Computed values

ThSeS (P21/m) by r2SCAN+rVV10 → elastic shear modulus 45 GPa, E-modulus 118 GPa
hexagonal Ta2Cr3Fe (P63/mmc, No. 194) by PBEsol → V/N 13.1 Å³ per atom
double perovskite Ba2MgOsO6 by r2SCAN → V/N 13.2 Å³ per atom
hexagonal LiRaF3 (P63/mmc, No. 194) by r2SCAN0 → formation energy -3.79 eV/atom
triclinic iron(II) oxide (P-1, No. 2) by r2SCAN+U → net magnetic moment μ 0.00 Bohr magnetons per atom
orthorhombic Sr2HgF6 (Immm, No. 71) by an optimally tuned hybrid with spin-orbit coupling → computed E_g 7.46 eV
rhombohedral K5AgBi2 (R-3m, No. 166) by r2SCAN+rVV10 → D_calc 3.93 g/cm^3, decomposition energy ΔE_d (compound minus competing phases) 1 meV atom⁻¹, E_coh 2.06 eV/atom
KAuI2 (P21/c) by r2SCAN+rVV10 → net magnetic moment μ 0.00 Bohr magnetons per atom